Computed values

NaAcO2 (R-3m); r2SCAN; electronic contribution to the dielectric constant: 3.50; lowest optical phonon frequency: 80 cm-1; highest Γ-point phonon frequency including LO–TO splitting: 483 cm-1; Na vibrational wavenumber (in phase with its own images): 144 cm-1
Ti₂MoRu (Fm3̄m); r2SCAN; mass density: 8.12 g/cm³; energy relative to the most stable decomposition products: 92 meV atom⁻¹; cohesive energy: 5.73 eV/atom; DOS at the Fermi level: 0.84 per eV per atom
Bi₂CdHfO₆ (R3); HSE06; average volume per atom: 18.3 Å³/atom
CrSI (F4̄3m); HSE06; calculated direct gap Eg^dir: 2.04 eV
NaBi₂InO₆ (P2₁); r2SCAN; net spin moment: 0.00 μ_B/atom
Zr₄PdZn (Cmmm); PBE; mass density: 7.27 g/cm³; energy relative to the most stable decomposition products: 3 meV atom⁻¹; cohesive energy: 5.27 eV/atom; DOS at the Fermi level: 0.60 per eV per atom
ScSbO₃ (Pnma); r2SCAN (remark: without LO-TO splitting); highest Γ-point phonon frequency: 590 cm-1
Y₂S₃ (diyttrium trisulfide) (C2/m); PBEsol; isochoric thermal pressure coefficient γV at 300 K calculated with PBEsol: 1.48 MPa/K; absolute value of the temperature derivative of pressure at constant volume and 300 K, calculated with PBEsol: 1.48 MPa/K
LiMn₂Ni₂P₁₂ (P2₁/m); r2SCAN; highest magnetic moment on any atom: 1.04 μB; magnetization: 0.05 T; absolute DOS spin polarization at EF: 80 %
CsHg₂ScCl₆ (C2/m); r²SCAN+rVV10; mass density: 4.90 g/cm³; cohesive energy: 3.20 eV/atom
NaTaO2 (P-6m2); r2SCAN; mass density: 9.00 g/cm³; energy relative to the most stable decomposition products: 31 meV atom⁻¹; cohesive energy: 6.11 eV/atom
LaPt (Cmcm); r2SCAN; vF: 6.05 10⁵ m/s
KGaSbH (P3m1), temperature: 300, bands: hse06, carriers: electrons, doping: 19; phonons at Γ and the response to a field (r²SCAN); εs (AMSET input): 11.0; polar phonon effective energy ħω_eff: 24 meV
Na2ZnSiS4 (I-4); PBEsol; calculated electronic band gap: 3.17 eV
K₄AuBO₃ (P6̄m2); r²SCAN+rVV10; mass density: 3.69 g/cm³; energy relative to the most stable decomposition products: 135 meV atom⁻¹; cohesive energy: 4.08 eV/atom
beta-stannous sulfide; rev-vdW-DF2; calculated electronic band gap: 0.33 eV; vs experiment: SnS (orthorhombic, Pnma): band gap 1.09 eV (300 K, direct)
ordered K₀.₅Na₀.₅AlSiO₄ (P1); r2SCAN (remark: without LO-TO splitting); highest Γ-point phonon frequency: 1085 cm-1
ordered In₀.₅Ga₀.₅S (C2/c); r²SCAN+rVV10; mass density: 4.35 g/cm³; cohesive energy: 3.62 eV/atom
Th₂Pb (I4/mmm); r2SCAN; mass density: 11.58 g/cm³; energy relative to the most stable decomposition products: 22 meV atom⁻¹; cohesive energy: 5.25 eV/atom; DOS at the Fermi level: 0.69 per eV per atom
Zr₂HI₃Br₃ (Amm2); optB86b-vdW; mass density: 4.81 g/cm³; energy relative to the most stable decomposition products: 65 meV atom⁻¹; DOS at the Fermi level: 0.15 per eV per atom
LaGeAsO₆ (P312); HSE06; calculated direct gap Eg^dir: 6.07 eV
LaAgSb2 (P4/nmm); r2SCAN; mass density: 7.56 g/cm³; DOS at the Fermi level: 0.20 per eV per atom
AlSiS4 (I-4); time-dependent LDA; energy of the dominant peak in the electron energy-loss spectrum from time-dependent DFT: 19.3 eV
RbZn₄N₃ (R3̄m); r2SCAN; mass density: 5.93 g/cm³; cohesive energy: 2.64 eV/atom; DOS at the Fermi level: 0.002 per eV per atom
LiHfRh2 (Fm-3m); r2SCAN; average volume per atom: 14.8 Å³/atom
Rb₂SBr₆ (Fm3̄m), gap: HSE06, wavelength: 589, thickness: 500; r²SCAN+rVV10 with independent particles and HSE06's gap, at 589 nm; real part of the refractive index at 589 nm (provided the direct gap exceeds the photon energy): 2.95; birefringence Δn at 589 nm for a photon energy below the direct gap: 0.000
RaPb₂Cl₆ (P321); HSE06; calculated electronic band gap: 4.12 eV
AuScGe₂Se₄ (I4/mmm); r²SCAN+rVV10; E_form: -0.59 eV/atom
LuMgPdPt (F4̄3m); r2SCAN; volume-normalized absorption cross-section of a small spherical particle in water, averaged over λ = 700–1350 nm: 3.0 μm² per μm³; volume-normalized absorption cross-section of a small spherical particle in water, averaged over λ = 400–700 nm: 39.1 μm² per μm³
Ba₂CrS₂Br₂ (I4/mmm); r²SCAN+rVV10; mass density: 4.67 g/cm³; energy relative to the most stable decomposition products: -7 meV atom⁻¹; cohesive energy: 4.53 eV/atom
ZrRh6SiB3 (P-6m2); r2SCAN; E_form: -0.52 eV/atom
InPb₃ (R3̄m); PBEsol; logarithmic average phonon frequency ω_log: 5.2 meV; intrinsic London penetration depth: 33 nm; clean-limit coherence length: 163 nm; relative width of the superconducting gap distribution on the Fermi surface: 30 %; electron–phonon coupling constant times mean square phonon energy: 44 meV²